Calculated properties

CaCu4As3 in P4/mmm; r²SCAN; average Ca Bader charge: 1.43 e; average Cu Bader charge: 0.19 e; average As Bader charge: -0.74 e
YCuPH in No. 129; r²SCAN; average Y Bader charge: 1.85 e; average Cu Bader charge: 0.17 e; average P Bader charge: -1.32 e; average H Bader charge: -0.71 e
Na2CaCoF6 in No. 14; r2SCAN+U; average Na Bader charge: 0.91 e; average Ca Bader charge: 1.66 e; average Co Bader charge: 1.54 e; average F Bader charge: -0.84 e
NbCuZn11 in C2/m; r²SCAN; average Nb Bader charge: 0.93 e; average Cu Bader charge: -0.30 e; average Zn Bader charge: -0.06 e
Sc2PdB6 in No. 55; r²SCAN; average Sc Bader charge: 1.65 e; average Pd Bader charge: -0.21 e; average B Bader charge: -0.52 e
Ba2Ca(PO4)2 in No. 12; r²SCAN; average Ba Bader charge: 1.67 e; average Ca Bader charge: 1.66 e; average P Bader charge: 3.85 e; average O Bader charge: -1.59 e
MnTi4N5 in I4/m; r²SCAN; average Mn Bader charge: 1.38 e; average Ti Bader charge: 1.88 e; average N Bader charge: -1.78 e
Zn3Fe2(SeO3)6 in No. 14; r2SCAN+U; average Zn Bader charge: 1.41 e; average Fe Bader charge: 1.98 e; average Se Bader charge: 2.10 e; average O Bader charge: -1.16 e
TaNbSb4 in No. 8; r²SCAN; average Ta Bader charge: 0.99 e; average Nb Bader charge: 0.94 e; average Sb Bader charge: -0.48 e
Ac3AsS5Cl2 in No. 9; r2SCAN+rVV10; average Ac Bader charge: 2.14 e; average As Bader charge: 0.80 e; average S Bader charge: -1.13 e; average Cl Bader charge: -0.80 e
Y6AlSb2 in No. 189; r2SCAN+rVV10; average Y Bader charge: 1.20 e; average Al Bader charge: -2.72 e; average Sb Bader charge: -2.24 e
VIrGe in No. 216; r²SCAN; average V Bader charge: 1.30 e; average Ir Bader charge: -1.49 e; average Ge Bader charge: 0.19 e
La2ZrAg in No. 123; r²SCAN; average La Bader charge: 0.82 e; average Zr Bader charge: -0.60 e; average Ag Bader charge: -1.04 e
CsAcMgTe3 in No. 11; r2SCAN+rVV10; average Cs Bader charge: 0.79 e; average Mg Bader charge: 1.60 e; average Ac Bader charge: 1.91 e; average Te Bader charge: -1.43 e
BaAgAuZn2 in No. 44; r²SCAN; average Ba Bader charge: 1.30 e; average Ag Bader charge: -0.32 e; average Au Bader charge: -0.94 e; average Zn Bader charge: -0.02 e
Ca6RhAg2 in No. 189; r²SCAN; average Ca Bader charge: 1.22 e; average Rh Bader charge: -3.07 e; average Ag Bader charge: -2.12 e